First-principles data

- InGa<sub>4</sub>P<sub>5</sub> (space group R3m), uniaxial strain ∥ [0001]: +1%: GGA-PBEsol atomic volume 21.3 A^3/atom
- SrCaSc2P2O2 (space group Pm): GGA-PBEsol atomic volume 22.0 A^3/atom
- MgCdSSe (space group R3m), -2.25% (0001) biaxial strain, out-of-plane dimension fixed: GGA-PBEsol elastic strain energy 11.03 meV atom⁻¹, average in-plane stress (tensile positive) -3.062 GPa
- LiNbO3-type ZnTiO<sub>3</sub>, +1.5% (0001) biaxial strain: GGA-PBEsol elastic strain energy 5.345 meV atom⁻¹, average in-plane stress (tensile positive) 5.548 GPa
- BaCdCuAs<sub>2</sub> (space group I-4m2): GGA-PBEsol bulk modulus 58 GPa
- HfPtTi<sub>2</sub>S<sub>8</sub> (space group P3m1): rVV10 (remark: doubtful: the gap is so narrow that the bands may be crossed or inverted) computed electronic band gap 0.14 eV
- HfZrPtSe<sub>6</sub> (space group P3m1), sheared by +1.12% between the [11-20] and [1-100] axes: HSE06+D3(BJ) (remark: doubtful: the gap is so narrow that the bands may be crossed or inverted) computed electronic band gap 0.12 eV
- Hf2TiPt9 (space group P-3m1), -1.5% biaxial strain in the (0001) plane: HSE06 hybrid DFT computed electronic band gap 0.00 eV
- TlF (space group P4/nmm), at p = 1.5 GPa: rVV10 (remark: without LO-TO splitting) maximum zone-center phonon frequency (no LO-TO splitting) 208 cm^-1
- SrPtAl2 (space group R-3m): PET-OMat-S (machine-learned potential) G<sub>H</sub> 31.51 GPa, E<sub>Hill</sub> 80.23 GPa, C<sub>11</sub> 159.9 GPa, C<sub>12</sub> 46.11 GPa, C<sub>13</sub> 21.94 GPa, C<sub>33</sub> 74.95 GPa
- Cd<sub>8</sub>S<sub>5</sub>Te<sub>3</sub> (space group P3m1): PET-MAD-S 1.6 (machine-learned potential) (remark: without LO-TO splitting) maximum zone-center phonon frequency (no LO-TO splitting) 290 cm^-1
- MgTiRhIn (space group F-43m): DFT-LDA E<sub>f</sub> -0.44 eV atom⁻¹
- YZrIr<sub>2</sub>Al (space group I-4m2), uniaxial strain ∥ [001]: -2.4%: HSE06 hybrid DFT (remark: without LO-TO splitting) maximum zone-center phonon frequency (no LO-TO splitting) 333 cm^-1
- W<sub>2</sub>Ti<sub>4</sub>C<sub>5</sub>Si (space group P3m1): r2SCAN meta-GGA E<sub>f</sub> -0.30 eV atom⁻¹
- KBr<sub>3</sub> (space group P-1): HSE06 hybrid DFT (remark: without LO-TO splitting) maximum zone-center phonon frequency (no LO-TO splitting) 175 cm^-1
- Ga4AlAs4N (space group P1): DFT-LDA E<sub>f</sub> -0.41 eV atom⁻¹